DFT results

* Al8Fe4Sc (space group I4/mmm): DFT (r2SCAN) magnetic moment per atom 0.51 μB/atom
* Sn3PdBa2 (space group P6/mmm): DFT (r2SCAN) magnetic moment per atom 0.00 μB/atom
* Cs2W(O2)4 (space group P21/c): r2SCANh magnetic moment per atom 0.00 μB/atom
* PdAsSe (space group P2_13): DFT-PBEsol magnetic moment per atom 0.00 μB/atom
* Zn4TeSe2S (space group I-42m): DFT (r2SCAN) magnetic moment per atom 0.00 μB/atom
* Cd4ZnO5 (space group R3m): hybrid DFT (HSE06) magnetic moment per atom 0.00 μB/atom
* LiGe2Te3 (space group Pnma): r2SCAN+rVV10 magnetic moment per atom 0.00 μB/atom
* Gd3CuO6 (space group P-1): DFT-PBEsol magnetic moment per atom 0.00 μB/atom
* VTiGeC (space group P6_3mc): DFT (r2SCAN) (remark: the magnetic order is undecided) magnetic moment per atom 0.12 μB/atom
* Al3ZnCa (space group I4mm): DFT (r2SCAN) magnetic moment per atom 0.00 μB/atom
* Al2Zn3SeS5 (space group R3): r2SCAN+rVV10 magnetic moment per atom 0.00 μB/atom
* Hf5Ge3 (space group P6_3/mcm): r2SCAN+rVV10 magnetic moment per atom 0.00 μB/atom